Computed values

1. Ag2CuAu9 (C2/m), biaxially strained by +0.75% in the (100) plane: r2SCAN electronic DOS in a window of about ±0.4 eV centered on the Fermi energy 0.256 states/eV per atom, E_strained − E_unstrained 0.989 meV per atom, avg. in-plane stress (+ = tension) 1.165 GPa
2. platinic oxide (PtO2) (Pa-3): mBEEF (remark: doubtful: the gap is so narrow that the bands may be crossed or inverted) calculated minimum vertical band gap 0.428 eV
3. TiGe (Cmmm), on the lattice of TiSi: PBEsol (remark: without LO-TO splitting) highest-frequency Γ mode without LO–TO splitting 321 cm⁻¹
4. FeIr8 (I4/mmm), +3% biaxial strain in (001), no Poisson relaxation: r2SCAN magnetic moment 0.22 Bohr magnetons per atom
5. C10H8BrN3O2 (P2_1/m), biaxially strained by +1% in the (001) plane: GW (G0W0 from r2SCAN) calculated minimum vertical band gap 4.986 eV
6. PtF4 (I41md), +0.75% uniaxial strain along [110]: HSE06 calculated minimum vertical band gap 3.390 eV
7. NbS2H (R3m): HSE06+D3(BJ) bulk modulus B 74 GPa
8. Ta3Ti2W3 (Immm), under uniaxial strain of +0.8% in the [001] direction: PBEsol calculated electronic band gap 0.00 eV
9. MnGaSn (I4/mmm), ISPIN = 1: PBEsol lattice constant a 4.135 Å, lattice parameter c 11.67 Å, theoretical density 8.102 g/cm^3, nearest-neighbor distance averaged over all atoms 2.566 Å
10. Mg3Cd3S4Se2 (P3m1), biaxially strained by -1.5% in the (0001) plane: PBEsol cell volume per atom 24.4 Å³/atom
11. PbHgSSe (P3m1): HSEsol m_e* 0.20 mₑ
12. YNaSn2S4 (P2/m): SevenNet-l3i5 (machine-learned potential) min. optical phonon freq. at Γ (imag. as negative) -49.26 cm⁻¹
13. TaSn2Pt2Se10 (P-3m1), under uniaxial strain of +0.8% in the [1-100] direction: rVV10 calculated electronic band gap 0.00 eV
14. Au3In (Pmmn), biaxially strained by +1.5% in the (001) plane: vdW-DF-cx calculated electronic band gap 0.00 eV
15. Hf4Ir2Co (R-3m): r2SCAN theoretical density 14.67 g/cm^3, nearest-neighbor distance averaged over all atoms 2.759 Å, lattice constant a 4.532 Å, lattice parameter c 22.09 Å, mean first-shell distance at the Hf site 2.911 Å
16. Bi2Si3O9 (P6_3/m), under an applied pressure of 6 GPa: HSE06 calculated minimum vertical band gap 4.959 eV
17. ZrCrSb (Pnma), under uniaxial strain of -0.8% in the [010] direction: PBEsol+DMFT maximum PM-phase persistent d-shell moment 3.579 μ_B, largest equal-time local magnetic moment of any d shell 3.819 μ_B
18. Mn7Os (I4/mmm): SevenNet-0 (machine-learned potential) bulk modulus B 236 GPa
19. RhPd8 (I4/mmm), biaxially strained by +0.75% in the (001) plane: r2SCAN lattice constant a 8.340 Å, lattice parameter c 3.856 Å, theoretical density 11.82 g/cm^3, nearest-neighbor distance averaged over all atoms 2.744 Å, shortest Pd–neighbor distance in the first coordination shell 2.742 Å, distance from Pd to its farthest first-shell neighbor 2.806 Å
20. LaAlP2O6 (R-3m), under an applied pressure of 5 GPa: r2SCAN+D4 (remark: doubtful) m_e* 5.42 mₑ
21. LaCoNiGa5 (C2): PBEsol electronic DOS in a window of about ±0.4 eV centered on the Fermi energy 0.422 states/eV per atom
22. Pd2PtNiSi4 (Amm2): PBEsol enthalpy of formation -0.58 eV/atom
23. MnGeF4 (C2/c): PBEsol enthalpy of formation -2.09 eV/atom
24. A15 triniobium aluminide, under uniaxial strain of -1.5% in the [001] direction: PET-MAD-S 1.6 (machine-learned potential) E_strained − E_unstrained 1.451 meV per atom, σ_uniaxial (tensile > 0) -1.828 GPa